crystal & symmetry & system & theory & remark & result \\
\hline
Ba$_2$SrVO$_4$N(100) slab & P2$_1$/c, no. 14 & - & r2SCAN & on (100), next to Ba and O & kinetic barrier to dissociative adsorption of H$_2$ gas with the r2SCAN meta-GGA 0.09 eV; ΔE‡_diss(H$_2$*, r²SCAN) 0.21 eV; transition-state (TS) energy for H$_2$ splitting at the r2SCAN level 0.09 eV; E$_{FS}$(H$_2$ dissociation, adjacent fragments, r²SCAN) -0.28 eV \\
Ru4Zn2Si3 & R-3m & (0001) surface & r2SCAN & on (0001), nearest to Ru and Zn & kinetic barrier to dissociative adsorption of H$_2$ gas with the r2SCAN meta-GGA 0.09 eV; transition-state (TS) energy for H$_2$ splitting at the r2SCAN level 0.09 eV \\